Cd3O2S (Cc), S vacancy by DD-RSH-CAM (remark: further charges may be stable) => E(+2/+1) - E_VBM 1.53 eV, E_CBM - E(+2/+1) 0.05 eV, E(+1/0) - E_VBM 1.56 eV, E_CBM - E(+1/0) 0.01 eV
monoclinic hafnium dioxide, interstitial hydrogen adjacent to silicon replacing hafnium by DFT-r2SCAN => E(+1/−1) - E_VBM 2.65 eV
tetragonal ordered Mg0.25Hg0.25Cd0.5Se (No. 121), cadmium vacancy by DFT-HSE06 (remark: further charges may be stable) => E(+2/0) - E_VBM 0.58 eV, E_CBM - E(+2/0) 1.02 eV, E(0/−2) - E_VBM 0.85 eV, E_CBM - E(0/−2) 0.75 eV
monoclinic indium gallium zinc oxide (InGaZnO4) (No. 10), oxygen vacancy adjacent to nitrogen replacing oxygen, an ordered alloy by DFT-HSE06 (remark: N_O–v_O(+6) may not be converged; the host may rearrange around N_O–v_O(+4); N_O–v_O(+4) may not be converged) => E(+6/+4) - E_VBM 0.55 eV, E_CBM - E(+6/+4) 2.43 eV
tetragonal BeCN2 (No. 119), phosphorus replacing nitrogen by r2SCAN with HSE06 band edges (remark: further charges may be stable) => E(+1/0) - E_VBM 1.37 eV, E_CBM - E(+1/0) 3.63 eV, E(0/−2) - E_VBM 3.40 eV, E_CBM - E(0/−2) 1.61 eV
delafossite copper(I) gallium oxide (No. 166), oxygen vacancy by DD-RSH-CAM (remark: further charges may be stable) => E(+2/+1) - E_VBM 0.68 eV, E_CBM - E(+2/+1) 2.50 eV, E(+1/0) - E_VBM 1.34 eV, E_CBM - E(+1/0) 1.83 eV
rhombohedral Al6Ge5 (No. 167), germanium vacancy, site 18e at 0.35 0 0.25 by DD-RSH-CAM => E(−3/−4) - E_VBM 0.59 eV, E_CBM - E(−3/−4) 0.02 eV
stannite copper cadmium germanium selenide, copper vacancy by r2SCAN with HSE06 band edges => E(0/−1) - E_VBM 0.05 eV, E_CBM - E(0/−1) 0.80 eV